| Compound | Space group | System | Theory | Result | observed |
|---|---|---|---|---|---|
| CaZnBi2 | No. 129 | - | r2SCAN | theoretical density 7.83 g/cm³; energy of cohesion 2.49 eV/atom; density of states at the Fermi energy 0.20 per eV per atom | - |
| Al3TiN4 | No. 221 | - | r2SCAN | theoretical density 4.42 g/cm³; energy above the convex hull of competing phases 293 meV atom⁻¹; energy of cohesion 5.74 eV/atom; density of states at the Fermi energy 0.17 per eV per atom | - |
| HfTi2N2 | No. 71 | - | r2SCAN | theoretical density 8.14 g/cm³; energy above the convex hull of competing phases -12 meV atom⁻¹; density of states at the Fermi energy 0.40 per eV per atom | - |
| Ba6Cd2In | No. 69 | - | r2SCAN | theoretical density 4.50 g/cm³; energy above the convex hull of competing phases 6 meV atom⁻¹; energy of cohesion 2.18 eV/atom; density of states at the Fermi energy 0.83 per eV per atom | - |
| V64AuSi31C32 | No. 187 | spin polarization neglected | r2SCAN | theoretical density 5.45 g/cm³; energy of cohesion 5.98 eV/atom; density of states at the Fermi energy 0.494 per eV per atom | - |
| LaNbO4 | No. 14 | - | r2SCAN | theoretical density 5.73 g/cm³; energy above the convex hull of competing phases 92 meV atom⁻¹; energy of cohesion 6.95 eV/atom | LaNbO4 (monoclinic, C2/c): density 5.906 g/cm³ (powder, X-ray density, XRD unit cell) |
| Hg2SiO4 | Pnma | - | r2SCAN | theoretical density 7.24 g/cm³; energy above the convex hull of competing phases 102 meV atom⁻¹; energy of cohesion 3.85 eV/atom | - |
| AlS | R3m | - | rev-vdW-DF2 | theoretical density 2.25 g/cm³; energy above the convex hull of competing phases 21 meV atom⁻¹ | - |
| HgIn2O4 | No. 227 | - | r2SCAN | theoretical density 8.22 g/cm³; energy above the convex hull of competing phases 23 meV atom⁻¹; energy of cohesion 3.79 eV/atom | - |
| TaBSe | R-3m | - | r2SCAN+D4 | theoretical density 9.88 g/cm³; energy above the convex hull of competing phases -30 meV atom⁻¹; density of states at the Fermi energy 0.16 per eV per atom | - |
| MnAl3 | P-3m1 | - | r2SCAN | theoretical density 3.81 g/cm³; energy above the convex hull of competing phases 19 meV atom⁻¹; energy of cohesion 3.71 eV/atom; density of states at the Fermi energy 0.37 per eV per atom | MnAl3 (phase not stated): density 3.896 g/cm³ (X-ray) |
| Co16CuSi15 | No. 225 | - | r2SCAN | theoretical density 7.07 g/cm³; energy above the convex hull of competing phases 99 meV atom⁻¹; energy of cohesion 5.02 eV/atom; density of states at the Fermi energy 0.15 per eV per atom | - |
| HfTi2O6 | No. 14 | spin polarization neglected | r2SCAN | theoretical density 5.96 g/cm³; energy of cohesion 7.10 eV/atom | - |
| CdIn4As4S | No. 160 | - | r2SCAN+rVV10 | theoretical density 5.44 g/cm³; energy above the convex hull of competing phases 13 meV atom⁻¹; energy of cohesion 3.16 eV/atom | - |
| LaNi4Pt | Cmmm | - | r2SCAN | theoretical density 10.58 g/cm³; energy above the convex hull of competing phases -22 meV atom⁻¹; energy of cohesion 5.15 eV/atom; density of states at the Fermi energy 0.68 per eV per atom | - |
| Cd2AuAlSe4 | No. 121 | - | r2SCAN+rVV10 | theoretical density 6.09 g/cm³; energy above the convex hull of competing phases 70 meV atom⁻¹; energy of cohesion 3.26 eV/atom | - |
| IrGe | No. 62 | - | PBEsol | theoretical density 14.26 g/cm³; energy above the convex hull of competing phases -5 meV atom⁻¹; density of states at the Fermi energy 0.56 per eV per atom | - |
| In2BiTe | No. 123 | - | r2SCAN+rVV10 | theoretical density 7.89 g/cm³; energy above the convex hull of competing phases 32 meV atom⁻¹; energy of cohesion 2.79 eV/atom; density of states at the Fermi energy 0.36 per eV per atom | - |
| MnCo6Al5 | No. 164 | - | r2SCAN | theoretical density 6.60 g/cm³; energy above the convex hull of competing phases 9 meV atom⁻¹; energy of cohesion 4.60 eV/atom; density of states at the Fermi energy 0.42 per eV per atom | - |
| Ba3Cd2In3 | No. 63 | - | r2SCAN+rVV10 | theoretical density 6.04 g/cm³; energy above the convex hull of competing phases 38 meV atom⁻¹; energy of cohesion 2.67 eV/atom; density of states at the Fermi energy 0.78 per eV per atom | - |
| Ba7Mn6O19 | C2/m | - | r2SCAN | theoretical density 6.14 g/cm³; energy above the convex hull of competing phases 2 meV atom⁻¹; energy of cohesion 5.38 eV/atom | - |
| NbAg8Ge7Si8P24 | No. 8 | - | r2SCAN | theoretical density 4.16 g/cm³; energy above the convex hull of competing phases 64 meV atom⁻¹; energy of cohesion 3.73 eV/atom; density of states at the Fermi energy 0.10 per eV per atom | - |
| HgGa4As4S | No. 160 | - | r2SCAN+rVV10 | theoretical density 5.85 g/cm³; energy above the convex hull of competing phases 17 meV atom⁻¹; energy of cohesion 3.23 eV/atom | - |
| Tl5Pb | No. 65 | - | r2SCAN | theoretical density 11.27 g/cm³; energy above the convex hull of competing phases 8 meV atom⁻¹; energy of cohesion 2.21 eV/atom; density of states at the Fermi energy 0.40 per eV per atom | - |
| HgZnSeS | R3m | - | r2SCAN+rVV10 | theoretical density 6.55 g/cm³; energy above the convex hull of competing phases 84 meV atom⁻¹; energy of cohesion 2.58 eV/atom | - |
| Ba2SrOsO6 | No. 2 | - | r2SCAN | theoretical density 6.89 g/cm³; energy above the convex hull of competing phases -27 meV atom⁻¹; energy of cohesion 5.55 eV/atom; density of states at the Fermi energy 0.36 per eV per atom | - |
| CaMo2O4 | No. 119 | - | r2SCAN | theoretical density 6.02 g/cm³; energy above the convex hull of competing phases 172 meV atom⁻¹; energy of cohesion 5.73 eV/atom | - |
| SrCa3Ti4O12 | No. 6 | - | r2SCAN | theoretical density 4.32 g/cm³; energy above the convex hull of competing phases 11 meV atom⁻¹; energy of cohesion 6.48 eV/atom | - |
| V2Si4O11 | No. 2 | - | r2SCAN+U | theoretical density 3.30 g/cm³; energy above the convex hull of competing phases 89 meV atom⁻¹ | - |
| LiBaN | No. 62 | - | r2SCAN | theoretical density 4.72 g/cm³; energy above the convex hull of competing phases 25 meV atom⁻¹; energy of cohesion 3.32 eV/atom | - |
| ordered Ga0.5Al1.5O3 | No. 2 | - | r2SCAN | theoretical density 4.27 g/cm³; energy above the convex hull of competing phases 12 meV atom⁻¹; energy of cohesion 6.06 eV/atom | - |
| Nb12AlSn3 | No. 47 | - | r2SCAN | theoretical density 8.47 g/cm³; energy above the convex hull of competing phases 11 meV atom⁻¹; energy of cohesion 5.86 eV/atom; density of states at the Fermi energy 1.43 per eV per atom | - |